Relaxed structures from a DFT study of these cases:
- solid Zr(C5Me5)2H2; molecular crystal
- gaseous Zr(C5Me5)2H2

They can include metastable forms, forms that only their symmetry keeps from distorting, and reference structures, such as a clean host or a free molecule. Many lattices were held, and may come from another functional.

The crystal (ZrC20H32), relaxed in rev-vdW-DF2 with the lattice free:
{"group": "P2_12_12", "cell": {"a": 15.291, "b": 15.593, "c": 15.548}, "sites": [["C", "4c", 0.0366, 0.7362, 0.7503], ["C", "4c", 0.0384, 0.5969, 0.6002], ["C", "4c", 0.0689, 0.6878, 0.593], ["C", "4c", 0.0689, 0.7501, 0.6604], ["C", "4c", 0.0759, 0.1463, 0.3146], ["C", "4c", 0.0802, 0.8718, 0.0738], ["C", "4c", 0.0871, 0.0769, 0.8901], ["C", "4c", 0.0913, 0.6611, 0.1543], ["C", "4c", 0.0939, 0.7297, 0.5151], ["C", "4c", 0.0949, 0.8303, 0.6242], ["C", "4c", 0.0967, 0.6875, 0.4285], ["C", "4c", 0.0984, 0.9136, 0.6723], ["C", "4c", 0.1051, 0.4335, 0.0252], ["C", "4c", 0.1093, 0.8181, 0.534], ["C", "4c", 0.1094, 0.344, 0.268], ["C", "4c", 0.1114, 0.2134, 0.3742], ["C", "4c", 0.114, 0.4535, 0.8184], ["C", "4c", 0.1163, 0.1252, 0.5184], ["C", "4c", 0.1234, 0.8878, 0.4692], ["C", "4c", 0.1294, 0.3005, 0.3516], ["C", "4c", 0.1313, 0.2026, 0.4633], ["C", "4c", 0.1327, 0.6693, 0.951], ["C", "4c", 0.1604, 0.3436, 0.4268], ["C", "4c", 0.162, 0.2827, 0.4958], ["C", "4c", 0.1689, 0.1235, 0.0759], ["C", "4c", 0.1726, 0.439, 0.4326], ["C", "4c", 0.1775, 0.1093, 0.9083], ["C", "4c", 0.1775, 0.8822, 0.075], ["C", "4c", 0.1783, 0.2993, 0.5894], ["C", "4c", 0.1786, 0.6501, 0.1122], ["C", "4c", 0.1807, 0.4125, 0.9677], ["C", "4c", 0.1864, 0.4251, 0.8768], ["C", "4c", 0.1877, 0.9197, 0.2371], ["C", "4c", 0.1975, 0.6556, 0.022], ["C", "4c", 0.2116, 0.8739, 0.9095], ["C", "4c", 0.2135, 0.1307, 0.9904], ["C", "4c", 0.226, 0.9069, 0.1494], ["C", "4c", 0.2353, 0.8852, 0.0025], ["C", "4c", 0.2389, 0.0941, 0.7526], ["C", "4c", 0.2444, 0.1206, 0.845], ["H", "4c", 0.0043, 0.1532, 0.3067], ["H", "4c", 0.0301, 0.6689, 0.408], ["H", "4c", 0.032, 0.934, 0.6918], ["H", "4c", 0.0333, 0.4071, 0.5925], ["H", "4c", 0.0356, 0.2578, 0.7535], ["H", "4c", 0.0424, 0.4307, 0.9907], ["H", "4c", 0.0429, 0.0893, 0.9443], ["H", "4c", 0.0434, 0.6913, 0.1111], ["H", "4c", 0.0481, 0.3815, 0.2731], ["H", "4c", 0.0486, 0.9355, 0.0678], ["H", "4c", 0.0495, 0.4396, 0.8465], ["H", "4c", 0.0531, 0.6718, 0.7743], ["H", "4c", 0.0547, 0.5688, 0.6632], ["H", "4c", 0.0554, 0.843, 0.1337], ["H", "4c", 0.057, 0.8323, 0.0198], ["H", "4c", 0.0587, 0.1076, 0.8326], ["H", "4c", 0.0601, 0.1362, 0.5618], ["H", "4c", 0.0601, 0.9178, 0.4523], ["H", "4c", 0.0641, 0.598, 0.1731], ["H", "4c", 0.0647, 0.7831, 0.7952], ["H", "4c", 0.0684, 0.5564, 0.5506], ["H", "4c", 0.076, 0.7082, 0.9704], ["H", "4c", 0.0875, 0.0071, 0.8782], ["H", "4c", 0.0886, 0.0813, 0.3392], ["H", "4c", 0.095, 0.6999, 0.2136], ["H", "4c", 0.0951, 0.264, 0.9506], ["H", "4c", 0.0985, 0.1367, 0.0708], ["H", "4c", 0.1008, 0.3885, 0.0797], ["H", "4c", 0.1011, 0.2975, 0.2154], ["H", "4c", 0.1026, 0.0681, 0.4793], ["H", "4c", 0.1055, 0.1509, 0.2502], ["H", "4c", 0.1065, 0.6065, 0.93], ["H", "4c", 0.1102, 0.4717, 0.4177], ["H", "4c", 0.1127, 0.4987, 0.0521], ["H", "4c", 0.1174, 0.4209, 0.7556], ["H", "4c", 0.1174, 0.5233, 0.8062], ["H", "4c", 0.1184, 0.2865, 0.6269], ["H", "4c", 0.1231, 0.7308, 0.3789], ["H", "4c", 0.126, 0.9655, 0.6328], ["H", "4c", 0.1372, 0.6289, 0.4291], ["H", "4c", 0.1375, 0.9085, 0.7317], ["H", "4c", 0.1416, 0.9744, 0.2372], ["H", "4c", 0.1425, 0.8559, 0.9019], ["H", "4c", 0.1509, 0.8629, 0.2592], ["H", "4c", 0.152, 0.8632, 0.4094], ["H", "4c", 0.1614, 0.389, 0.2489], ["H", "4c", 0.1626, 0.6991, 0.8941], ["H", "4c", 0.1663, 0.9391, 0.4932], ["H", "4c", 0.1721, 0.1009, 0.727], ["H", "4c", 0.1736, 0.1108, 0.559], ["H", "4c", 0.1774, 0.0582, 0.1024], ["H", "4c", 0.1927, 0.4599, 0.4972], ["H", "4c", 0.1946, 0.2674, 0.7828], ["H", "4c", 0.1968, 0.1684, 0.1233], ["H", "4c", 0.1975, 0.3661, 0.6015], ["H", "4c", 0.2172, 0.6323, 0.2882], ["H", "4c", 0.2211, 0.4637, 0.3863], ["H", "4c", 0.2221, 0.9347, 0.8746], ["H", "4c", 0.2281, 0.6129, 0.5929], ["H", "4c", 0.229, 0.7436, 0.7335], ["H", "4c", 0.2292, 0.2576, 0.6172], ["H", "4c", 0.2385, 0.9336, 0.2851], ["H", "4c", 0.2419, 0.526, 0.2546], ["H", "4c", 0.2489, 0.3246, 0.1235], ["Zr", "4c", 0.2092, 0.267, 0.9027], ["Zr", "4c", 0.2257, 0.7328, 0.6124]]}

A free molecule (20 C, 32 H and 1 Zr atoms), relaxed in rev-vdW-DF2:
53
pbc="F F F"
H 1.792 -1.808 3.252
H 2.606 -0.79 2.052
H 1.828 -2.31 1.555
H 1.274 2.085 3.367
H 1.125 2.676 1.704
H 2.302 1.401 2.096
H -1.045 -3.159 3.051
H -0.331 -3.358 1.437
H -2.07 -3.061 1.596
H -1.882 2.54 3.33
H -2.823 2.337 1.831
H -1.235 3.119 1.777
H -3.757 -0.451 2.925
H -3.578 -1.447 1.461
H -3.801 0.309 1.32
H 3.837 0.451 -1.366
H 3.312 -0.592 -0.035
H 3.111 1.172 0.078
H 2.19 -2.739 -2.488
H 0.83 -3.117 -1.411
H 2.345 -2.468 -0.742
H 1.724 3.201 -2.359
H 1.839 2.91 -0.614
H 0.27 3.322 -1.344
H -0.419 -1.618 -4.439
H -1.872 -1.26 -3.479
H -0.816 -2.601 -3.006
H -0.76 1.702 -4.376
H -1.266 2.577 -2.907
H -2.101 1.089 -3.385
H -1.559 -1.572 -0.618
H -1.721 1.443 -0.483
C 1.732 -1.434 2.214
C 1.289 1.769 2.308
C -1.087 -2.797 2.007
C -1.809 2.309 2.251
C -3.315 -0.481 1.913
C 3.051 0.312 -0.603
C 1.646 -2.399 -1.588
C 1.2 2.753 -1.496
C -0.822 -1.58 -3.41
C -1.117 1.577 -3.337
C 0.442 -0.698 2.003
C 0.244 0.723 2.058
C -0.843 -1.319 1.952
C -1.163 0.973 2.045
C -1.831 -0.288 1.965
C 1.712 0.2 -1.269
C 1.124 -1.005 -1.768
C 0.922 1.298 -1.729
C -0.01 -0.648 -2.562
C -0.135 0.776 -2.537
Zr -0.58 -0.023 -0.197

A free molecule (20 C, 32 H and 1 Zr atoms), relaxed in rev-vdW-DF2:
53
pbc="F F F"
H 2.74 3.505 0.196
H 1.006 3.424 -0.175
H 2.189 2.945 -1.404
H 1.361 2.407 3.046
H -0.129 1.453 2.984
H 0.099 2.822 1.874
H 3.257 1.223 -2.25
H 3.348 -0.548 -2.175
H 4.565 0.433 -1.333
H 0.415 -0.704 3.353
H 2.085 -1.301 3.4
H 0.866 -2.173 2.456
H 4.051 -2.052 0.985
H 3.363 -2.325 -0.635
H 2.486 -2.881 0.801
H -3.412 2.435 0.238
H -1.739 2.918 -0.088
H -2.175 2.225 1.491
H -1.838 1.006 -3.569
H -1.909 2.367 -2.438
H -3.392 1.462 -2.828
H -1.93 0.327 2.682
H -1.704 -1.432 2.553
H -3.312 -0.723 2.328
H -2.877 -1.892 -3.308
H -1.453 -2.779 -2.707
H -1.244 -1.27 -3.618
H -1.419 -3.592 -0.669
H -2.902 -3.357 0.291
H -1.308 -3.148 1.043
H 0.445 0.944 -2.047
H 0.689 -1.906 -1.081
C 1.968 2.912 -0.328
C 0.608 1.978 2.36
C 3.492 0.376 -1.592
C 1.205 -1.164 2.745
C 3.111 -2.068 0.403
C -2.358 2.154 0.411
C -2.306 1.363 -2.642
C -2.236 -0.57 2.125
C -1.871 -1.776 -2.867
C -1.879 -2.978 0.117
C 1.939 1.503 0.184
C 1.271 1.069 1.369
C 2.641 0.384 -0.36
C 1.56 -0.323 1.555
C 2.419 -0.742 0.493
C -2.087 0.775 -0.115
C -2.057 0.425 -1.5
C -2.004 -0.435 0.65
C -1.931 -0.996 -1.589
C -1.906 -1.529 -0.264
Zr 0.2 -0.17 -0.553
